Simulation summary

trigonal CaBi2O6 (P-31m), -1% biaxial strain in the (0001) plane | MACE-MPA-0 (machine-learned potential) | energy relative to the unstrained cell: 2.234 meV/atom | mean in-plane stress, positive in tension: -2.338 GPa
trigonal MgCdZnSe3 (P3m1) | PBEsol+D3(BJ) | hole mass (harmonic mean over directions): 0.293 m_e
trigonal InSnSb (P3m1) | SevenNet-0 (machine-learned potential) | shear modulus (Hill average): 13.27 GPa | Young's modulus (Hill average): 33.70 GPa | elastic constant C11: 42.41 GPa | elastic constant C12: 13.42 GPa | elastic constant C13: 19.31 GPa | elastic constant C33: 31.74 GPa
SrCaI4 (P2/m), -2% biaxial strain in the (100) plane | rVV10 | energy relative to the unstrained cell: 3.315 meV/atom | mean in-plane stress, positive in tension: -0.643 GPa
tetragonal Ta3In (P4/mmm) | r2SCAN | volume: 19 Å³ per atom
Ir5Si (Cmmm), on the lattice of Co5Si | PBEsol | density of states within about 0.2 eV of the Fermi level: 0.517 states/eV per atom
rhombohedral Sr2AuN (R-3m) | EV93 | calculated band gap: 0.8 eV
rhombohedral ordered BiTe0.5S0.5 (R3m) | PET-OMat-S (machine-learned potential) (remark: without LO-TO splitting) | highest zone-center phonon: 149 cm⁻¹